Computed values

## orthorhombic BaZn₂O₃(110) surface in Cmc2₁, No. 36, slab: large
the study of adsorption in HSE06 (starting from r2SCAN's structures) results
adsorption energy of OH by HSE06: 1.41 eV

## orthorhombic Pu₂Pt₃ in Fdd2, No. 43
r²SCAN results
density: 17.12 g/cm³
energy above competing phases: 41 meV/atom
cohesive energy: 5.70 eV/atom
states at Fermi level: 0.80 per eV per atom

## BiCuTe2 in Pnma, neutral Te vacancy
r2SCAN+D4 results
change of the net moment by a vacancy: 0.00 μB

## monoclinic chromous phosphate in P2₁/c, No. 14
r2SCAN+U results
largest atomic moment: 3.16 μB
magnetisation: 0.00 T
lead of parallel spins over the best other order: -20 meV per magnetic atom

## Ti9O17 in P-1
r²SCAN results
formation energy: -3.3 eV/atom

## hexagonal Sc₁₀Ga₃Te₃ in P6̄2m, No. 189
r²SCAN results
net magnetic moment: 0.0 μB/atom

## Ca2PtN2 in Immm
r²SCAN results
density: 6.72 g/cm³
energy above competing phases: 151 meV/atom
cohesive energy: 4.59 eV/atom

## orthorhombic Li₈As₂Se in Immm, No. 71
r2SCAN+rVV10 results
volume: 15 Å³/atom